Computed values

Compound & Case & Theory & Remark & Thermochemical threshold at 0 K [eV] \\
\hline
the gas-phase dissociative ionization e⁻ + WCl5(thf) → WCl4(thf)⁺ + Cl + 2 e⁻ & thf: tetrahydrofuran & ωB97M-V//ωB97X-D3(BJ) & not checked against measurements & 10.06 \\
gas-phase electron-impact dissociative ionization MoO2Cl2(AsH3) + e⁻ → AsH3⁺ + MoO2Cl2 + 2e⁻ & - & CCSD(T)//ωB97X-D3(BJ) & not checked against measurements; some of this molecule's thresholds have a large triples correction & 9.78 \\
the gas-phase ion-pair formation e⁻ + V(NMe2) → V⁻ + NMe2⁺ (rearranged) + e⁻ & - & PBE0-D3(BJ)//ωB97X-D3(BJ) & not checked against measurements & 8.39 \\
gas-phase dissociative attachment (e + InCl2(NC4H8) → NC4H8 + InCl2⁻) & ligand: pyrrolidino & CCSD(T)//ωB97X-D3(BJ) & not checked against measurements & -0.90 \\
gas-phase dissociative ionization e⁻ + GaH2(hmds) → GaH(hmds)⁺ + H + 2 e⁻ & hmds: bis(trimethylsilyl)amido & ωB97M-V//ωB97X-D3(BJ) & not checked against measurements & 9.21 \\
gas-phase ion-pair formation e⁻ + AsCl2(hmds) → AsCl(hmds)⁺ + Cl⁻ + e⁻ & hmds: bis(trimethylsilyl)amido & PBE0-D3(BJ)//ωB97X-D3(BJ) & not checked against measurements & 6.42 \\
gas-phase dissociative ionization e⁻ + Ti(CH2Ph)Cl3 → Ti(CH2Ph)Cl2⁺ (rearranged) + Cl + 2 e⁻ & - & r2SCAN-D4//ωB97X-D3(BJ) & not checked against measurements & 10.71 \\
the gas-phase dissociative ionization e⁻ + NiCl2(tmeda) → NiCl2⁺ + tmeda + 2 e⁻ & tmeda: tetramethylethylenediamine & ωB97M-V//ωB97X-D3(BJ) & not checked against measurements; a ground state's spin is unsure; spin-contaminated & 13.78 \\